KAu in Fm-3m | hybrid DFT (HSE06) | volume: 40 Å³/atom
Ca2SbBr in R-3m | DFT (r2SCAN) | hole mass (harmonic mean over directions): 0.520 m_e
Cr4Ni in Fmmm | hybrid DFT (HSE06) | calculated band gap: 0.0 eV
TiInSb in P4/nmm | DFT (PBEsol) (remark: without LO-TO splitting) | highest zone-center phonon frequency: 224 cm-1
R-niobium pentoxide in C2/m, -2% uniaxial strain along [010] | hybrid DFT (HSE06) | calculated smallest direct gap: 4.378 eV; vs lab value: unstrained Nb2O5 (orthorhombic, Pbam): band gap = 3.5 eV
In4AlAs2Bi3 in Imm2 | PET-OMAD-S (machine-learned potential) (remark: metallic, and in good metals electrons carry most of the heat; the lattice part leaves out scattering by electrons, so may be too high) | lowest optical phonon at the zone centre (negative if imaginary): 24.49 cm⁻¹ | mean lattice thermal conductivity at 300 K: 1.702 W/(m K) | mean lattice thermal conductivity at 300 K with a single isotope of each element: 1.703 W/(m K)
Fe2Co3Pt in P4mm | DFT (r2SCAN) | net magnetic moment: 2.0 μB/atom
Sc6PtAl2 in P-62m | PET-OMAD-S (machine-learned potential) | volume: 21 Å³/atom
Pb4GeSe2Te3 in R3m | DFT-LDA (remark: doubtful) | hole mass (harmonic mean over directions): 0.111 m_e
Zr2Ge in I4/mcm | hybrid DFT (HSE06) | density of states within about 0.2 eV of the Fermi level: 0.403 states/eV per atom | shear modulus (Hill average): 97.44 GPa | Young's modulus (Hill average): 233.9 GPa | elastic constant C11: 249.2 GPa | elastic constant C12: 70.66 GPa | elastic constant C13: 68.66 GPa
SnGe3S2Se2 in R3m, -1.5% biaxial strain in the (0001) plane, other dimensions held | SG4 | calculated band gap: 0.0 eV
PbSi4C in Imm2, -3.6% uniaxial strain along [010] | DFT-LDA | calculated band gap: 0.0 eV
Ti2V2NiZn in I-4m2 | DFT (r2SCAN) | formation energy: -0.1 eV/atom
monoclinic indium monoselenide, +2.25% shear strain between [010] and [100] | HSE06+D3(BJ) | calculated smallest direct gap: 1.716 eV | energy relative to the unstrained cell: 0.999 meV/atom | shear stress: 0.612 GPa; vs lab value: unstrained InSe (rhombohedral, R3m): smallest direct gap = 1.35 eV
Pb4SeTe3 in Cmmm | r2SCAN50 | calculated smallest direct gap: 2.512 eV
NbVRuC in P-6m2 | optB88-vdW | density of states within about 0.2 eV of the Fermi level: 0.766 states/eV per atom
CsBr in P63/mmc, started as P63/mmc | MS2 (remark: doubtful: it includes the strain energy of another functional's geometry) | energy relative to the CsCl type structure: 4.40 meV/atom
Ca2CdIn in P4/mmm | r2SCAN-L | formation energy: -0.4 eV/atom
Li2BaSiS4 in I-42m, on the lattice of Li2RaSiS4 | DFT (PBEsol) | static dielectric constant: 9
Ca4Cu4SbAs3 in I4mm | PET-OMat-S (machine-learned potential) | lowest optical phonon at the zone centre (negative if imaginary): 60.85 cm⁻¹
ZnAl2TiO6 in R3 | DFT (PBEsol) | bulk modulus: 214 GPa
RhPt2Zn in I-4m2 | PET-OMat-S (machine-learned potential) | lowest optical phonon at the zone centre (negative if imaginary): 109.6 cm⁻¹
IrAl5 in Pmmm | DFT (PBEsol) | volume: 15 Å³/atom
InAlN2 in R3m, +1.6% biaxial strain in the (10-10) plane, other dimensions held | DD-RSH-CAM | calculated band gap: 1.8 eV; vs lab value: Al0.5In0.5N (alloy, wurtzite, P63mc): optical gap = 2.56 eV (film, sputtered on sapphire, degenerate n-type 10^20-10^21 cm-3, Burstein-Moss shifted)